{"formula": "PtTe", "sg": "R-3m", "xc": "MS-B86bl", "density of states within about 0.4 eV of the Fermi energy [states/eV per atom]": 0.438}
{"formula": "SrMgPd", "sg": "#62", "xc": "optB88-vdW", "density of states within about 0.4 eV of the Fermi energy [states/eV per atom]": 0.431}
{"formula": "Ta2Se3Te", "sg": "#187", "case": "neutral interstitial oxygen atom, 36-atom supercell, referenced to the pure elements", "xc": "r2SCAN+D3(BJ)", "remark": "doubtful: the cells may differ in a second way, such as a distortion that only some of them made, so their differences needn't come from the stated change", "energy of formation [eV]": -2.37}
{"formula": "KRhTe2", "sg": "P-3m1", "case": "(10-10) surface, 14.1 Å film", "xc": "PBEsol", "VBM depth below vacuum [eV]": 3.98}
{"formula": "gallium(I) chloride", "sg": "#12", "xc": "HSE06+D3", "volume per atom [Å³ per atom]": 28.7}
{"formula": "cubic Laves phase NbCo2", "case": "lead substituting for niobium, 1/8 substitution", "xc": "HSE06", "substitution energy [eV]": 1.10}
{"formula": "AgCu4Bi", "sg": "#216", "case": "magnesium substituting for silver, 1/4 substitution", "xc": "LDA", "substitution energy [eV]": -0.80}
{"formula": "BaRhBiO6", "sg": "P312", "xc": "PBEsol", "formation energy from the elements [eV atom⁻¹]": -1.32}
{"formula": "YHf2N3", "sg": "#12", "xc": "PBEsol", "density of states within about 0.4 eV of the Fermi energy [states/eV per atom]": 0.243}
{"formula": "6H-zinc monosulfide", "sg": "#186", "case": "cadmium substituting for zinc (site 1 of 3), 1/24 substitution", "xc": "r²SCAN", "a [Å]": 3.824, "unit-cell edge length c [Å]": 18.76, "mean distance between the dopant and its 4 nearest neighbours [Å]": 2.488, "relative variation of the volume per atom [%]": 1.131}
{"formula": "WMoCr", "sg": "#156", "xc": "r²SCAN", "density of states within about 0.4 eV of the Fermi energy [states/eV per atom]": 0.528}
{"formula": "beta-MoGe2", "sg": "I4/mmm", "case": "(100) surface, 6.6 Å film", "xc": "HSE06", "density of states within about 0.2 eV of the Fermi energy [states/eV per atom]": 0.595}
{"formula": "Ca3LaSn12", "sg": "#123", "xc": "r²SCAN", "a [Å]": 4.761, "unit-cell edge length c [Å]": 18.94}
{"formula": "Sc4Pt2AuAg", "sg": "R-3m", "case": "(11-20) surface, 11.7 Å film", "xc": "PBEsol", "density of states within about 0.2 eV of the Fermi energy [states/eV per atom]": 0.755}
{"formula": "In4GaP5", "sg": "#119", "case": "(100) facet, 6.1 Å thick film", "xc": "HSE06", "mean nearest-neighbor separation [Å]": 2.484, "separation of the film's two opposite outermost atomic planes [Å]": 4.596, "min. internuclear distance [Å]": 2.367}
{"formula": "CdI2-type cobaltous bromide", "case": "2D form, layer count 2", "xc": "LDA+U", "electron affinity χ [eV]": 4.83}